With PW91, we obtain for the o-hafnium oxide(100) surface (Pca2_1) (13.2 Å film) an ionization energy of 7.1 eV.

With MACE-MPA-0 (machine-learned potential), we obtain for Sn2SiGeO8 (Imm2) a formation energy from the elements of -2.0 eV atom⁻¹.

Calculations on a sheet of HfZrSeSO4 with LDA (remark: doubtful: the cell and its end members may not have kept one structure) yield a mixing enthalpy ΔH_mix with respect to HfZrSeS5 and HfZrSeO5 in the same 2D structure of -160.6 meV atom⁻¹.

With revPBE, we obtain for the (11-20) surface of CdMnTe2 (P-3m1) (4.1 Å film) a maximum spin magnetic moment on a single atom of 4.603 μB.